First-principles data

| formula | symmetry | system | method | remark | result |
|---|---|---|---|---|---|
| gaseous ScH(NEtMe)2 | - | name: bis(ethylmethylamido)hydridoscandium | G0W0@ωB97X-D3(BJ)//ωB97X-D3(BJ) | not checked against measurements | binding energy of occupied level 7, counted from the highest, with levels of like energy grouped 12.6 eV; binding energy of occupied level 8, counted from the highest, with levels of like energy grouped 12.9 eV; binding energy of occupied level 9, counted from the highest, with levels of like energy grouped 13.4 eV; binding energy of occupied level 10, counted from the highest, with levels of like energy grouped 13.8 eV; binding energy of occupied level 11, counted from the highest, with levels of like energy grouped 14.4 eV; binding energy of occupied level 12, counted from the highest, with levels of like energy grouped 14.7 eV |
| amorphous In-Ga oxide (In:Ga = 1:5) | - | In atom (bonded to 6 O at 2.12 to 2.57 Å), defect-free, quenched sample 7 | DFT-r2SCAN | such values missed their lab check, which had only other elements; a learned potential made the glass | ¹¹⁵In quadrupole coupling C_Q (eQV_zz/h) 225 MHz; ηQ 0.27 |
| fluorinated (001) surface of monoclinic HfO₂ with a bridging F coverage of 7.6 nm⁻² | - | surface Hf atom (bonded to 4 O and 2 F, and to Cl of the adsorbate; 1.1 Å below the adsorbate-free surface's top heavy atom) beside reacted SiCl4 (split into Cl3Si (on Hf and O) and Cl (on Hf)), coverage 0.95 × 10¹⁴ cm⁻² | HSE06 ΔSCF on r2SCAN+rVV10 geometries | its lab check passed, but had no case like this; one of several forms of this termination; the surface is metastable, as it has a lower form; its calibration, in a metal, may not carry over; other products may be lower; less sure for a transition metal in a compound | Hf 4f7/2 core-level binding energy (CLBE, from the surface's pre-adsorption vacuum level, aligned to one measured peak) 22.70 eV |
| amorphous CaMgSi2O6 | - | reaction Si-O + NH3 → Si-NH2 + H-O of one molecule with one Si-O bond, at one 1.62 Å bond picked for a low transition state, with the attacked Si bonded to 4 O, and the leaving O to 1 Si, 2 Mg and 1 Ca at angles of 77°, 96° and 147° to the bond | r2SCAN+rVV10 | a learned potential made the glass; other bonds change too; the attacked bond doesn't fully break | zero-point contribution to the energy of reaction (referenced to the isolated molecule and pristine glass) 0.14 eV |
| BN | F-43m | Cu on B's site, net spin 2 μB at charge 0 and 1 μB at charge -1, in a metastable form at charge 0 | DFT-r2SCAN | such energies were too low in their lab check | Eem for electron capture at q = 0 (vertical, if radiative) 3.00 eV; vertical photoionisation energy for electron release from charge state -1 3.72 eV; vertical transition energy for radiative hole capture, initial charge state -1 1.27 eV; vertical hole photoionization energy of the defect in charge state 0 2.00 eV |
| 4H-carborundum | P6₃mc | fluorine at an interstitial site paired with a gallium-on-silicon substitution (Fᵢ–Ga_Si), 4H polytype, charge 0, on the Si site with 4 C at 1.89 to 1.90 Å, atom: F with 1 C at 1.47 Å and 1 Ga at 1.83 Å, part of the defect | HSE06 ΔSCF on r2SCAN geometries | such values missed their lab check, which had only other elements | F 1s core-level shift with respect to F_C in the +1 charge state -0.73 eV |
| A-type lanthanum sesquioxide | - | yttrium-on-lanthanum substitution paired with an yttrium-on-lanthanum substitution (Y_La–Y_La), charge -1, spin 1/2, about C1 symmetry, nucleus: La with 7 O at 2.31 to 2.77 Å, 6.65 Å from the atom with the most spin | DD-PBE0 on HSE06 geometries | the defect's images may have set the spin's place | Voronoi spin population of the atom 0.005 electrons |
| zirconium(IV) carbide | Fm3̄m | vacancy-mediated silver diffusion, Zr-site substitutional–vacancy pair, vacancy also on the Zr site | RPBE on r2SCAN geometries | the same calculation in r2SCAN missed its lab check; a lower resting form isn't counted; an upper bound; a lower path may be missing | extrinsic diffusion activation energy (fixed vacancy concentration) 1.00 eV |
| reaction Ru(C6H6)(chd)* → Ru(cyclo[CH2CHCHCHCHCH])(C6H6)* + H* on Ru(10-15) precovered with 5.9 O per nm² | - | 1.69 nm² cell, chd: 1,3-cyclohexadiene | RPBE//rev-vdW-DF2 | the layer rearranges into a higher form than its reference, and a lower one may exist; an adsorbate's ring lies on the surface, and has nearly left its metal; the barrier may be far too high, as the path may not begin at the reactant's lowest pose; the search may have missed a lower arrangement of the layer; the barrier may be too low, as DFT didn't follow the whole path | Ea from the adsorbed reactant 0.44 eV |
| diffusion of In along the Ir(111)–α-quartz SiO₂(0001) coincidence boundary, SiO₂ being O-terminated | - | 13:4 supercell match, relative rotation 13.9°, with the strain (-0.4% and -0.4%) applied to SiO₂ | DFT-PBEsol | the same calculation in r2SCAN missed its lab check; an idealized interface; metastable, as the host can rebuild around the defect | energy of the segregated solute minus that at its most stable site in bulk Ir -2.07 eV |
| extra Mn atom in OSG (SiCOH) in which one quarter of the bridges are CH₂ | - | q = +1, cell-to-cell mean | r2SCAN+rVV10 on r2SCAN geometries | not checked against measurements; the glass is a bond-switching model; an electronic state is unsure; a lower path may be missing | migration energy barrier to a distance of 10 Å, referenced to the lowest site 0.86 eV |
| low-density a-InGaZnO₄ (ρ = 5.24 g/cm³) | - | Ga atom (bonded to 4 O; 3.53 Å from the defect) at an O vacancy with one H 2.4 Å away (charge -1; as H on metal; the missing O was bonded to 1 Ga and 2 Zn; the metals nearest to the vacant site are Zn at 1.5 Å, Ga at 1.6 Å, Zn at 1.6 Å, Zn at 3.5 Å and Ga at 3.6 Å) | LAK on r2SCAN geometries | such values missed their lab check; a learned potential made the glass; metals trap two of the electrons, and in HSE06 such forms are almost never as stable as charge +1 | ⁷¹Ga C_Q 15.0 MHz |
| amorphous In-Ga-Zn oxide (In:Ga:Zn = 3:1:1) | - | O atom (bonded to 2 In, 1 Ga and 1 Zn; to 2 In and 1 Ga without the defect; 3.63 Å from the defect) at interstitial H (charge -1; as a hydroxyl; nearest metals Zn at 2.4 Å, Zn at 2.7 Å, In at 2.7 Å, In at 2.9 Å and In at 2.9 Å) | LAK on r2SCAN geometries | such values missed their lab check; a learned potential made the glass; metals trap two of the electrons, and in HSE06 such forms are almost never as stable as charge +1; includes a lasting rearrangement of the glass | C_Q (e²qQ/h) of ¹⁷O 1.75 MHz |
| amorphous In-Ga-Zn-O (In:Ga:Zn = 5:1:6) | - | Zn atom (bonded to 5 O; 3.66 Å from the defect) at an O vacancy holding one H (charge +1; as H on metal; the missing O was bonded to 2 In and 2 Zn; nearest metals In at 1.8 Å, In at 2.1 Å, Zn at 2.4 Å, Zn at 2.7 Å and Zn at 2.9 Å) | LAK on r2SCAN geometries | such values missed their lab check; a learned potential made the glass; includes a lasting rearrangement of the glass | ⁶⁷Zn NQCC (C_Q) -12.6 MHz |
| titanium disilicide | Fddd | potassium-on-silicon substitution (K_Si) | optB86b-vdW on r2SCAN geometries | not checked against measurements | dissolution energy of K with elemental bulk K and Si as reference states 5.19 eV |
| reaction tmm* → CH2C(CH)CH2* + H* on Al/Cu-terminated η2-CuAl(001) (axes b < c < a) | - | tmm: trimethylenemethane | RPBE//rev-vdW-DF2 | not checked against measurements | ΔE_rxn (species adsorbed separately) 1.03 eV |
| (101̄0) surface of AlN with one F bonded to each surface Al and one H bonded to each surface N | - | recoil ejection of Al from the surface, 23.61 eV primary knock-on atom Al, 2.45 Å deeper than the outermost atom, 4 Al–N bonds to the slab, directed along the normal toward vacuum, 0.93 nm² cell, 0 K, one simulation | r2SCAN molecular dynamics | - | potential energy change at 35.61 fs 12.33 eV; potential energy change at 43.07 fs 13.45 eV; potential energy change at 50.5 fs 13.87 eV; potential energy change at 59.88 fs 14.70 eV; potential energy change at 68.67 fs 14.84 eV; potential energy change at 79.17 fs 15.09 eV |
| interstitial Cl in amorphous In-Ga-Zn oxide (In:Ga:Zn = 3:2:1) | - | mean over sites | HISS + transition-state theory with r2SCAN prefactors | a learned potential made the glass; not checked against measurements; a lower hop is often missed; one hop doesn't show how mobile it is | log10 of the Cl jump frequency per second via the lowest-barrier path, q = -1, at 100 °C -6.3; log10 of the Cl jump frequency per second via the lowest-barrier path, q = -1, at 250 °C -0.9; log10 of the Cl jump frequency per second via the lowest-barrier path, q = -1, at 400 °C 2.1 |
| bixbyite yttrium sesquioxide | - | hydrogen at an interstitial site paired with a zirconium-on-yttrium substitution (Hᵢ–Zr_Y), charge -1, spin 1/2, on the Y site with 6 O at a mean 2.28 Å, about C1 symmetry, nucleus: O with 4 Y at 2.24 to 2.31 Å, 4.08 Å from the atom with the most spin | PBEsol on HSE06 geometries | - | ¹⁷O Fermi contact term -9.28 MHz; uniaxial hyperfine constant b of the oxygen-17 nucleus (A∥ = a + 2b) -2.06 MHz; CQ(¹⁷O) -0.82 MHz; Voronoi spin population of the atom 0.041 electrons |
| the reaction Ir(MeCp)(cod)* → Ir(cod)* + (MeCp)* on Ir(211) precovered with 7.7 NH per nm² | - | 1.82 nm² cell, cod: 1,5-cyclooctadiene | optB88-vdW//rev-vdW-DF2 | the same calculation in rev-vdW-DF2 missed its lab check on clean surfaces' barriers; it binds differently on the clean surface | transition-state energy relative to that on the clean surface, both referenced to the gas phase 3.74 eV |
| 5-atom niobium cluster adsorbed on the α-cristobalite SiO₂(101) surface bearing 2.4 trimethylsiloxy and 2.4 OH groups per nm² | - | no reaction with the surface | r2SCAN+rVV10 | this method missed its lab check; may include a change of the surface itself; an atom lies within the surface; the two forms lie at unlike depths, so it's no preference of shape; rests on an intact structure that is metastable against reacting with the surface; the program warned about an electronic state; the flat form isn't level | heaped or upright form energy, taken relative to the flat-lying form -1.97 eV |
| alpha-quartz GeO2 | P3121 | P on Ge's site next to a vacancy of O, charge -1, atom: P with 4 O at 1.48 to 1.59 Å, part of the defect | HSE06 ΔSCF on r2SCAN geometries | such values missed their lab check, which had only other elements | P 2p core-level shift with respect to P_Ge in the +1 charge state -2.21 eV |
| zincblende gallium monoarsenide | - | vanadium-on-gallium substitution, charge 0, spin 1, about Td symmetry, nucleus: As with 3 Ga at 2.45 to 2.46 Å and 1 V at 2.47 Å, 2.47 Å from the atom with the most spin, mean of 4 alike | PBEsol on HSE06 geometries | the isotropic part lacks core polarization; in a test radical the isotropic part was over 25% off the all-electron value | A_iso(⁷⁵As) -43.7 MHz; axial hyperfine interaction parameter b for ⁷⁵As (where A∥ = a + 2b) -7.08 MHz |
| tantalum diboride | P6/mmm | yttrium-on-tantalum substitution (Y_Ta) | RPBE on r2SCAN geometries | not checked against measurements | dissolution energy of Y with elemental bulk Y and Ta as reference states -0.18 eV |